| Crystal | Space group | Case | Theory | Near-Fermi-level density of states (DOS, window half-width ≈ 0.4 eV) [states/eV per atom] |
|---|---|---|---|---|
| Ti2CuSn | P4/mmm | Sn_Ti[0], supercell size: 32 atoms | DFT (PBEsol) | 0.900 |
| Mg2AgGa8 | Cmmm | - | DFT (PBEsol) | 0.356 |